formula  symmetry  case  method  remark  result
gaseous Cu(NH2)(acac)  -  name: (acetylacetonato)(amido)copper  ωB97M-V//ωB97X-D3(BJ)  not checked against measurements; spin-contaminated  first vertical ionization energy 8.26 eV
(001) face of silicon (2×1 structure, rest of the surface covered with H)  -  band of the twist of SiH2 bonded to C and Cl (one mode per cell) at the reacting site after the step SiH2Cl2(g) → SiH2Cl* + Cl* (at the two atoms of one dimer (bare Si and bare C)), cell area 2.4 nm²  PBEsol  the product may have lower forms  ν̃_harm 716 1/cm
Sn₅Rh₆B₂  P-62m  relaxed using the r2SCAN functional  HSE06 + Boltzmann transport with a constant mean free path  the same calculation in r2SCAN missed its lab check  apparent carrier concentration from the magnitude of the mean Hall coefficient at 295 K 5.81 ×10²² cm⁻³; μ_Hall/ℓ (T = 295 K, MFP ℓ in nm) 0.458 cm2/V·s
carbon-bridged OSG (SiCOH) with bridging CH₂:O = 1:3 (model Si₃₂C₁₆O₄₈H₃₂)  -  reaction Si-O + H2 → Si-H + H-O of one molecule with one Si-O bond, at a representative 1.63 Å Si–O bond, attacked Si coordinated by 4 O, leaving O by 2 Si, Si–O–Si angle 144°, before adsorption of the molecule  r2SCAN+rVV10  the glass is a bond-switching model  Bader charge on Si at the site of attack 3.28 e; leaving O Bader charge -1.64 e
first transition state in the wet etching of Al₂O₃ by Cl⁻(aq), modeled as Al-O bond breaking in the Al(OH)₂(H₂O)-OAl(OH)₂(H₂O) cluster  -  3 further explicit waters, etchant at 1 mol/L, a path on which the metal first binds the new group; at this point: Al-Cl forms  B3LYP-D4/C-PCM  -  Al(central)–O(leaving) bond length 1.852 Å; magnitude of the imaginary wavenumber 60 1/cm; forming Al–Cl bond distance 2.803 Å; forming bond–leaving group bond angle 178 °
wurtzite GaN with Lu on 16.7% of the cation sites  -  (0001) film at +2% biaxial strain, one quasi-random Ga40Lu8N48 cell, lowest unconstrained path found for polarization reversal in 48 formula units  r2SCAN+rVV10  not checked against measurements  polarization reversal barrier 87.0 meV per formula unit
second reaction intermediate of Ge-Si bond breaking in the wet etching of SiGe by aqueous HF₂⁻ (cluster model GeF₃-SiH₃)  -  3 further explicit waters, etchant at 1 mol/L, associative path; at this point: adduct  ωB97M-V/SMD//B3LYP-D4  -  Ge–Si(leaving group) Wiberg bond index 0.89; IAO-derived charge of the germanium center 1.48 e; IAO atomic charge on the departing Si atom 0.36 e
(0001)-oriented α-Al₂O₃ with its surface hydroxylated to 15.3 bridging OH per nm²  -  Br atom (bonded to Ti; accepting an H bond from O; one of 4 alike) of intact adsorbed TiBr4, coverage = 0.73/nm2  PBEsol ΔSCF on r2SCAN+rVV10 geometries  not checked against measurements  ΔBE(Br 3d5/2) vs. Br bonded to Ti in TiBr₄(g) -3.62 eV
the aqueous reaction H2O2 + GeH2(SiH3)2 → H2O + GeH2(SiH3)(OSiH3)  -  undissociated molecules at 1 mol/L in pure water, no explicit solvent  PBE0-D3(BJ)/SMD//B3LYP-D4  checked against only a few measurements  ΔrG(25 °C) -397.1 kJ mol⁻¹
monoclinic hafnium oxide  -  Coᵢ, q = +2, S = 1/2, approximately Ci symmetry  r2SCAN on HSE06 geometries  -  net unpaired spin on all cobalt atoms combined 1.01 electrons; net unpaired spin on all hafnium atoms combined 0.00 electrons; net unpaired spin on all oxygen atoms combined -0.01 electrons
beta-silicon nitride  -  Au_Si, N↑ − N↓ equivalent to 1 μB at q = -2 and 0 μB at q = -3  r2SCAN  from an extrapolated curve; such barriers missed their lab check, and real ones can be far lower  classical activation energy for hole capture at charge -3, from the CC diagram 1.85 eV
gaseous CFClI2  -  name: chlorofluorodiiodomethane  ωB97M-V//ωB97X-D3(BJ)  -  ΔE_relax (cation, neutral geometry → rearranged cation geometry) -0.33 eV; E(anion, optimized) − E(anion, neutral geometry) -0.83 eV